Computed values

r2SCAN meta-GGA predicts that hexagonal AlZnY in P6$_{3}$/mmc has a number of electrons in occupied 4d states per Y atom of 2.3, an occupied Y 4d band center relative to the Fermi level of -1.91 eV, a number of electrons in occupied 3d states per Zn atom of 9.9, an occupied Zn 3d band center relative to the Fermi level of -7.33 eV, a number of electrons in occupied 3p states per Al atom of 2.8 and an occupied Al 3p band center relative to the Fermi level of -2.04 eV. r2SCAN+U gives LiAc3Fe2O9 in P-3m1 a number of electrons in occupied 2p states per O atom of 4.8 and an occupied O 2p band center relative to the Fermi level of -2.86 eV. r2SCAN meta-GGA gives cubic AlNaRb$_{2}$H$_{6}$ in Fm$\bar{3}$m a number of electrons in occupied 4p states per Rb atom of 6.0, a DOS-weighted average of E − E$_{VBM}$ over occupied Rb 4p states of -10.19 eV, a number of electrons in occupied 3p states per Al atom of 2.1, a DOS-weighted average of E − E$_{VBM}$ over occupied Al 3p states of -2.38 eV, a number of electrons in occupied 1s states per H atom of 1.4 and a DOS-weighted average of E − E$_{VBM}$ over occupied H 1s states of -1.80 eV. r2SCAN meta-GGA predicts that Sr2GaSn3 in Pmm2 has a number of electrons in occupied 5p states per Sn atom of 3.1 and an occupied Sn 5p band center relative to the Fermi level of -2.47 eV. r2SCAN meta-GGA predicts that tetragonal AgPt$_{4}$Sr$_{2}$As$_{3}$ in P$\bar{4}$m2 has a number of electrons in occupied 5d states per Pt atom of 9.1, an occupied Pt 5d band center relative to the Fermi level of -3.43 eV, a number of electrons in occupied 4d states per Ag atom of 9.8, an occupied Ag 4d band center relative to the Fermi level of -4.91 eV, a number of electrons in occupied 4s states per As atom of 1.7 and an occupied As 4s band center relative to the Fermi level of -11.87 eV. r2SCAN meta-GGA gives monoclinic FeCrAs$_{4}$ in P2/m a number of electrons in occupied 3d states per Cr atom of 5.0, an occupied Cr 3d band center relative to the Fermi level of -1.84 eV, a number of electrons in occupied 3d states per Fe atom of 6.9, an occupied Fe 3d band center relative to the Fermi level of -1.73 eV, a number of electrons in occupied 4s states per As atom of 1.7 and an occupied As 4s band center relative to the Fermi level of -10.89 eV. r2SCAN meta-GGA gives tetragonal Zn$_{4}$RhZr$_{5}$ in P4/mmm a number of electrons in occupied 4d states per Zr atom of 3.4, an occupied Zr 4d band center relative to the Fermi level of -2.03 eV, a number of electrons in occupied 4d states per Rh atom of 8.3, an occupied Rh 4d band center relative to the Fermi level of -3.19 eV, a number of electrons in occupied 3d states per Zn atom of 9.9 and an occupied Zn 3d band center relative to the Fermi level of -7.41 eV. r2SCAN+rVV10 gives monoclinic Bi$_{5}$Sn$_{2}$Sr$_{4}$ in P2/m a number of electrons in occupied 6p states per Bi atom of 3.8 and an occupied Bi 6p band center relative to the Fermi level of -2.25 eV. r2SCAN meta-GGA gives indium vanadate-V a number of electrons in occupied 5s states per In atom of 0.5, a DOS-weighted average of E − E$_{VBM}$ over occupied In 5s states of -5.26 eV, a number of electrons in occupied 5p states per In atom of 0.6, a DOS-weighted average of E − E$_{VBM}$ over occupied In 5p states of -3.76 eV, a number of electrons in occupied 3d states per V atom of 2.8 and a DOS-weighted average of E − E$_{VBM}$ over occupied V 3d states of -3.51 eV. r2SCAN+rVV10 predicts that Cu3GaTe4 in Pmn21 has a number of electrons in occupied 3d states per Cu atom of 9.7, an occupied Cu 3d band center relative to the Fermi level of -2.56 eV, a number of electrons in occupied 4s states per Ga atom of 1.2, an occupied Ga 4s band center relative to the Fermi level of -7.03 eV, a number of electrons in occupied 4p states per Ga atom of 1.9 and a number of electrons in occupied 5s states per Te atom of 1.8. r2SCAN+U predicts that triclinic PuNpK$_{2}$Br$_{8}$ in P$\bar{1}$ has a number of electrons in occupied 5f states per Pu atom of 5.3, a DOS-weighted average of E − E$_{VBM}$ over occupied Pu 5f states of -1.02 eV, a number of electrons in occupied 4p states per Br atom of 5.4 and a DOS-weighted average of E − E$_{VBM}$ over occupied Br 4p states of -2.25 eV. r2SCAN meta-GGA gives monoclinic MoErO$_{4}$Cl in C2/m a number of electrons in occupied 3p states per Cl atom of 5.5 and a DOS-weighted average of E − E$_{VBM}$ over occupied Cl 3p states of -1.10 eV. r2SCAN meta-GGA gives orthorhombic In$_{6}$YLa$_{5}$ in Immm a number of electrons in occupied 5s states per In atom of 1.2, an occupied In 5s band center relative to the Fermi level of -5.44 eV, a number of electrons in occupied 5p states per In atom of 2.0 and an occupied In 5p band center relative to the Fermi level of -1.59 eV. r2SCAN meta-GGA predicts that tetragonal Zn$_{2}$AgBO$_{4}$ in I$\bar{4}$2m has a number of electrons in occupied 2p states per O atom of 5.2 and a DOS-weighted average of E − E$_{VBM}$ over occupied O 2p states of -4.17 eV. r2SCAN+rVV10 gives monoclinic BiBa$_{6}$Te$_{2}$At$_{3}$ in C2/m a number of electrons in occupied 5s states per Te atom of 1.8, an occupied Te 5s band center relative to the Fermi level of -11.88 eV, a number of electrons in occupied 5p states per Te atom of 5.4, an occupied Te 5p band center relative to the Fermi level of -3.61 eV, a number of electrons in occupied 6p states per At atom of 5.7 and an occupied At 6p band center relative to the Fermi level of -5.21 eV. r2SCAN meta-GGA gives Y2TiPd9 in P4/mmm a number of electrons in occupied 4d states per Y atom of 2.0, an occupied Y 4d band center relative to the Fermi level of -2.81 eV, a number of electrons in occupied 3d states per Ti atom of 2.6, an occupied Ti 3d band center relative to the Fermi level of -2.52 eV, a number of electrons in occupied 4d states per Pd atom of 9.3 and an occupied Pd 4d band center relative to the Fermi level of -2.79 eV. r2SCAN meta-GGA gives orthorhombic Mo$_{2}$VSi$_{6}$ in C222 a number of electrons in occupied 3d states per V atom of 4.3, an occupied V 3d band center relative to the Fermi level of -2.07 eV, a number of electrons in occupied 4d states per Mo atom of 5.7, an occupied Mo 4d band center relative to the Fermi level of -3.27 eV, a number of electrons in occupied 3p states per Si atom of 2.7 and an occupied Si 3p band center relative to the Fermi level of -5.01 eV. r2SCAN meta-GGA predicts that tetragonal GaAuV in P4/nmm has a number of electrons in occupied 4p states per Ga atom of 2.5 and an occupied Ga 4p band center relative to the Fermi level of -3.78 eV. r2SCAN meta-GGA gives B2 AuYb a number of electrons in occupied 5d states per Yb atom of 1.9, an occupied Yb 5d band center relative to the Fermi level of -3.11 eV, a number of electrons in occupied 4f states per Yb atom of 13.7, an occupied Yb 4f band center relative to the Fermi level of -0.35 eV, a number of electrons in occupied 5d states per Au atom of 9.6 and an occupied Au 5d band center relative to the Fermi level of -4.96 eV. r2SCAN meta-GGA predicts that triclinic Ga$_{2}$In$_{2}$Pd$_{7}$ in P$\bar{1}$ has a number of electrons in occupied 4d states per Pd atom of 9.3, an occupied Pd 4d band center relative to the Fermi level of -3.04 eV, a number of electrons in occupied 5s states per In atom of 1.1, an occupied In 5s band center relative to the Fermi level of -6.10 eV, a number of electrons in occupied 5p states per In atom of 1.9 and an occupied In 5p band center relative to the Fermi level of -3.48 eV. r2SCAN meta-GGA gives tetragonal In$_{3}$PtMg$_{12}$ in P4/mmm a number of electrons in occupied 5d states per Pt atom of 9.5, an occupied Pt 5d band center relative to the Fermi level of -3.20 eV, a number of electrons in occupied 5s states per In atom of 1.7, an occupied In 5s band center relative to the Fermi level of -5.58 eV, a number of electrons in occupied 5p states per In atom of 3.6 and an occupied In 5p band center relative to the Fermi level of -2.50 eV. r2SCAN meta-GGA gives triclinic Pd$_{16}$SbP$_{5}$ in P$\bar{1}$ a number of electrons in occupied 4d states per Pd atom of 9.2, an occupied Pd 4d band center relative to the Fermi level of -3.23 eV, a number of electrons in occupied 5s states per Sb atom of 1.5, an occupied Sb 5s band center relative to the Fermi level of -10.51 eV, a number of electrons in occupied 5p states per Sb atom of 3.3 and an occupied Sb 5p band center relative to the Fermi level of -4.74 eV. r2SCAN meta-GGA gives orthorhombic Al$_{5}$AuV$_{6}$ in Immm a number of electrons in occupied 3d states per V atom of 4.0, an occupied V 3d band center relative to the Fermi level of -1.75 eV, a number of electrons in occupied 5d states per Au atom of 9.5, an occupied Au 5d band center relative to the Fermi level of -5.94 eV, a number of electrons in occupied 3p states per Al atom of 2.4 and an occupied Al 3p band center relative to the Fermi level of -3.65 eV. r2SCAN+U gives PuGeF6 in R-3m a number of electrons in occupied 4p states per Ge atom of 0.7, a DOS-weighted average of E − E$_{VBM}$ over occupied Ge 4p states of -5.40 eV, a number of electrons in occupied 2p states per F atom of 5.5 and a DOS-weighted average of E − E$_{VBM}$ over occupied F 2p states of -4.16 eV. r2SCAN meta-GGA predicts that rhombohedral MgBiO$_{3}$ in R$\bar{3}$ has a number of electrons in occupied 6s states per Bi atom of 1.4, a DOS-weighted average of E − E$_{VBM}$ over occupied Bi 6s states of -8.81 eV, a number of electrons in occupied 6p states per Bi atom of 1.2, a DOS-weighted average of E − E$_{VBM}$ over occupied Bi 6p states of -4.42 eV, a number of electrons in occupied 2p states per O atom of 5.1 and a DOS-weighted average of E − E$_{VBM}$ over occupied O 2p states of -2.80 eV. r2SCAN meta-GGA predicts that CoNi7Si8 in P-1 has a number of electrons in occupied 3d states per Co atom of 8.1, an occupied Co 3d band center relative to the Fermi level of -2.31 eV, a number of electrons in occupied 3d states per Ni atom of 8.9, an occupied Ni 3d band center relative to the Fermi level of -3.03 eV, a number of electrons in occupied 3p states per Si atom of 2.9 and an occupied Si 3p band center relative to the Fermi level of -4.70 eV. r2SCAN meta-GGA gives tetragonal In$_{4}$RhY$_{5}$ in P4/mmm a number of electrons in occupied 5p states per In atom of 2.2 and an occupied In 5p band center relative to the Fermi level of -2.19 eV. r2SCAN+rVV10 predicts that rhombohedral USc$_{3}$K$_{4}$Te$_{8}$ in R$\bar{3}$m has a number of electrons in occupied 3p states per K atom of 6.0, a DOS-weighted average of E − E$_{VBM}$ over occupied K 3p states of -15.11 eV, a number of electrons in occupied 3d states per Sc atom of 1.6, a DOS-weighted average of E − E$_{VBM}$ over occupied Sc 3d states of -3.00 eV, a number of electrons in occupied 6d states per U atom of 2.1 and a number of electrons in occupied 5f states per U atom of 3.2. r2SCAN+rVV10 predicts that trigonal SnS (tin(II) sulfide) in P3m1 has a number of electrons in occupied 5s states per Sn atom of 1.8, a DOS-weighted average of E − E$_{VBM}$ over occupied Sn 5s states of -6.08 eV, a number of electrons in occupied 5p states per Sn atom of 1.8, a number of electrons in occupied 3p states per S atom of 4.5 and a DOS-weighted average of E − E$_{VBM}$ over occupied S 3p states of -3.60 eV. r2SCAN meta-GGA gives Y12Ru6Bi in Im-3 a number of electrons in occupied 4d states per Y atom of 2.0, an occupied Y 4d band center relative to the Fermi level of -1.56 eV, a number of electrons in occupied 4d states per Ru atom of 7.5, an occupied Ru 4d band center relative to the Fermi level of -2.00 eV, a number of electrons in occupied 6s states per Bi atom of 1.7 and an occupied Bi 6s band center relative to the Fermi level of -11.23 eV. r2SCAN meta-GGA gives hexagonal In$_{2}$La$_{6}$Ge in P$\bar{6}$2m a number of electrons in occupied 5d states per La atom of 2.1, an occupied La 5d band center relative to the Fermi level of -1.22 eV, a number of electrons in occupied 4f states per La atom of 0.1, an occupied La 4f band center relative to the Fermi level of -0.88 eV, a number of electrons in occupied 5s states per In atom of 1.2 and an occupied In 5s band center relative to the Fermi level of -5.13 eV. r2SCAN meta-GGA predicts that orthorhombic Rh$_{4}$Ni$_{3}$W in Pmma has a number of electrons in occupied 5d states per W atom of 4.8, an occupied W 5d band center relative to the Fermi level of -3.63 eV, a number of electrons in occupied 3d states per Ni atom of 8.7, an occupied Ni 3d band center relative to the Fermi level of -2.02 eV, a number of electrons in occupied 4d states per Rh atom of 8.3 and an occupied Rh 4d band center relative to the Fermi level of -3.18 eV.